DFT results

- Ca2Zn3La (P4/mmm): SCAN+rVV10 density of states N(E) averaged over approximately E_F ± 0.2 eV 0.801 states/eV per atom
- SiGe7 (R3): PET-OMat-S (machine-learned potential) ω_max(Γ) of the simulation cell 332.4 1/cm, mixing enthalpy (reference states: Si and Ge, both in space group Ia-3) 12.55 meV per atom
- KGeP (P63mc): DFT-PBEsol average volume per atom 24 Å³/atom
- Al2S3 (aluminum sulfide) (P3m1), at the lattice parameters of Al2Se3: HSE06+BSE binding energy of the first direct exciton 0.471 eV, BSE refractive index at 589 nm 2.388
- Co3Ag2Cu (C2/m): BEEF-vdW density of states N(E) averaged over approximately E_F ± 0.2 eV 0.861 states/eV per atom, electron spin polarization in an energy window around E_F -65.82 %, largest single-site spin moment (m_max) 1.769 μB
- Ni3PtAu4 (R-3m): MACE-MPA-0 (machine-learned potential) average volume per atom 15 Å³/atom
- NaTlS2 (R-3m): BEEF-vdW computed minimum direct band gap 0.823 eV
- Nb7Mo (I4/mmm): DFT-PBEsol unit-cell edge length a 4.587 angstrom, lattice constant c 13.06 angstrom, volumetric mass density 9.019 g cm⁻³, mean nearest-neighbour (NN) spacing 2.806 angstrom
- Ru2CuNi (P4mm): MACE-MPA-0 (machine-learned potential) (remark: without LO-TO splitting) highest-frequency Γ mode without LO–TO splitting 220 1/cm
- Li4TiSnO6 (C2/m): r2SCAN+D3(BJ)-ATM (remark: doubtful) m_e* 1.04 m0
- LuScAs2O8 (I-4m2), +3% [001]/[100] shear strain: optB88-vdW computed minimum direct band gap 3.438 eV
- Ti4CuAg (Cmmm): DFT-PBEsol density of states N(E) averaged over approximately E_F ± 0.2 eV 0.635 states/eV per atom
- Ca2BrF3 (Pn-3m): DFT-r2SCAN ω_max(Γ) of the simulation cell 378.5 1/cm
- Ga2InNSb2 (Cm): DFT-PBEsol average volume per atom 23 Å³/atom
- CaCuSi2 (P63/mmc): DFT-PBEsol (remark: without LO-TO splitting) highest-frequency Γ mode without LO–TO splitting 317 1/cm
- Sr2Ni2Ru2Si3Ge (C2): PET-OMat-S (machine-learned potential) average volume per atom 18 Å³/atom